PBEsol run on anatase TiO2 supercell of 16 formula units with 1 Al and 1 V substituting for Ti, lowest arrangement found, stress-free, space group Pm (remark: not checked against measurements) finished: lowest zone-center optical phonon (48-atom cell, no LO-TO splitting) = 62 cm-1, highest zone-center optical phonon (48-atom cell, no LO-TO splitting) = 833 cm-1
PBEsol run on B1 MgO with 8 substitutional Cd on the Mg sublattice per 16-formula-unit supercell, one quasi-random cell, stress-free, space group P1 (remark: not checked against measurements) finished: lowest zone-center optical phonon (32-atom cell, no LO-TO splitting) = 96 cm-1, highest zone-center optical phonon (32-atom cell, no LO-TO splitting) = 537 cm-1
PBEsol run on (Ga, Sb) co-doped anatase TiO2 (1 Ga_Ti + 1 Sb_Ti in 16 f.u.), lowest arrangement found, stress-free, space group Pm (remark: not checked against measurements) finished: lowest zone-center optical phonon (48-atom cell, no LO-TO splitting) = 65 cm-1, highest zone-center optical phonon (48-atom cell, no LO-TO splitting) = 822 cm-1
PBEsol run on 16-formula-unit anatase TiO2 cell containing 2 Nd_Ti and 1 oxygen vacancy (V_O), lowest arrangement found, stress-free, space group P1 (remark: not checked against measurements; the anatase cell is partly reconstructed; functionals give different space groups) finished: lowest zone-center optical phonon (47-atom cell, no LO-TO splitting) = 57 cm-1